Computed values

We ran r2SCAN+SOC on CaAg2P4O12 (P4/nbm) and found that its VB spin splitting is 0.00 meV, its valence-band spin-splitting coefficient α is 0.00 eV Å, its conduction band spin-splitting energy is 0.00 meV and its conduction band spin splitting parameter αc is 0.00 eV Å.
When C6H9GdO9 (P21) is calculated with r2SCAN+rVV10, the width of the fully spin-polarized energy window below the VBM is 0.03 eV and the spin splitting between the conduction band edges is 0.51 eV.
When MgAgBi (R3m) is calculated with r2SCAN+rVV10, the R(450 nm) is 55 %, the R(550 nm) is 55 %, the R(633 nm) is 57 % and the R(650 nm) is 57 %.
When La3AgGeSe7 (P63) is calculated with r2SCAN+rVV10, the me* is 0.73 m_0.
We ran r2SCAN shifted to the HSE06 gap on Sr2PaO4 (Pbam) and found that its direct absorption onset at α = 10 μm⁻¹ is 1.63 eV and its η_max of an ideal 0.5 μm thick solar cell (direct transitions only) is 32.4 %.
We ran r²SCAN on BaPtAu11 (C2/m) and found that its N(EF) is 0.28 per eV per atom.
We ran r2SCAN+rVV10 on C16H14IN3O2 (P1) and found that its Bader volume averaged over C sites is 10.1 Å³, its Bader volume averaged over H sites is 6.4 Å³, its Bader volume averaged over O sites is 13.2 Å³, its Bader volume averaged over N sites is 13.1 Å³ and its Bader volume averaged over I sites is 45.3 Å³.
We ran r²SCAN on BaMg2Al (Cmcm) and found that its real permittivity ε′ at 633 nm is -5.7 and its absorptive part ε2 of the complex permittivity for 633 nm light is 23.
When Sr3Cu2Sb4 (C2/m) is calculated with r2SCAN+rVV10, the nearest-neighbour Cu–Sb distance is 2.51 angstrom, the nearest-neighbour Sr–Sb distance is 3.35 angstrom and the nearest-neighbour Sr–Cu distance is 3.47 angstrom.
We ran r²SCAN on PdRhO3 (Cmmm) and found that its 4d-projected electron count per Pd site in the occupied bands is 8.4, its occupied Pd 4d band center relative to the Fermi level is -2.70 eV, its 4d-projected electron count per Rh site in the occupied bands is 7.1, its occupied Rh 4d band center relative to the Fermi level is -3.03 eV, its 2p-projected electron count per O site in the occupied bands is 4.8 and its occupied O 2p band center relative to the Fermi level is -4.74 eV.
When Cu3ScO6 (Cmmm) is calculated with r²SCAN, the G is 80.1 GPa, the modulus of elasticity is 211 GPa, the Poisson's ratio σ is 0.32, the calculated density is 5.43 g cm⁻³, the bulk modulus is 192 GPa and the A^U is 0.68.
When YNiSi2 (R-3m) is calculated with r²SCAN, the elastic stiffness constant C11 is 268 GPa, the elastic stiffness constant C12 is 100 GPa, the elastic stiffness constant C13 is 65.8 GPa, the elastic stiffness constant C33 is 179 GPa, the elastic stiffness constant C44 is 80.1 GPa and the elastic stiffness constant C14 is 39.2 GPa.
When KHgSbBr6 (P312) is calculated with r2SCAN+rVV10, the 5p-projected electron count per Sb site in the occupied bands is 2.1, the 4p-projected electron count per Br site in the occupied bands is 5.5 and the mean energy of the filled bromine 4p states measured from the valence band edge is -1.86 eV.
When SrPd2Al10 (Cmcm) is calculated with r²SCAN, the width of the hyperbolic region is 0.00 eV and the mean imaginary part of the interband dielectric function from 800 to 2500 nm is 69.
When MnPt2Al8 (Immm) is calculated with r²SCAN, the nearest-neighbour Pt–Al distance is 2.61 angstrom and the nearest-neighbour Mn–Al distance is 2.64 angstrom.
We ran r²SCAN on Mg3PdZn2 (Cmmm) and found that its (ρλ)_max (worst transport axis) is 11.9 ×10⁻¹⁶ Ω m².